First-principles data

We ran GLLB-SC on wurtzite-derived Zn$_2$PN$_3$ (-2.4% [100] uniaxial strain) and found that its effective mass of electrons is 0.34 mₑ.
We ran HSEsol on Pt2ZrTeSe5 (Cm) (remark: doubtful) and found that its effective mass of electrons is 0.41 mₑ.
We ran r²SCAN on Ba1 Ca1 Ge1 S4 (P2_1/m) (uniaxial strain ε = -1% along [100]) and found that its effective mass of electrons is 0.87 mₑ.
We ran vdW-DF-C09 on 2H-CuAlO$_2$ (P6$_3$/mmc) (+0.8% [11-20] uniaxial strain) and found that its effective mass of electrons is 0.66 mₑ.